First-principles data

trigonal Y2Ga7 in P-3m1, no. 164 was studied in r²SCAN, where its mean energy of a set of vacancies equals 0.34 eV.
Within r²SCAN, kagome iron germanide is found to have a mean energy of a set of vacancies of 1.14 eV.
Within r²SCAN, tetragonal Dy5Zn3 in I4/mcm, no. 140 is found to have a mean energy of a set of vacancies of 1.12 eV.
Within r²SCAN, Y2MgCo2 in Immm is found to have a mean energy of a set of vacancies of 1.81 eV.
Within r²SCAN, orthorhombic Sr2CuGa3 in Fmmm, no. 69 is found to have a mean energy of a set of vacancies of 1.48 eV.
Within r²SCAN, monoclinic ScFe10Si2 in C2/m, no. 12 is found to have a mean energy of a set of vacancies of 1.83 eV.
hexagonal Ti2InN in P63/mmc, no. 194 was studied in r²SCAN, where its mean energy of a set of vacancies equals 1.68 eV.
L10 MnPd in P4/mmm, no. 123 was studied in r²SCAN, where its mean energy of a set of vacancies equals 1.37 eV.
Within r²SCAN, tetragonal Mg7Pt2Au2 in I4/mmm, no. 139 is found to have a mean energy of a set of vacancies of 0.69 eV.
Within r²SCAN, UFeAl2 in Cmcm is found to have a mean energy of a set of vacancies of 1.52 eV.
Within r²SCAN, orthorhombic Os5Pt in Cmmm, no. 65 is found to have a mean energy of a set of vacancies of 1.79 eV.
Within r²SCAN, rhombohedral Ta6Al7 in R-3m, no. 166 is found to have a mean energy of a set of vacancies of 1.02 eV.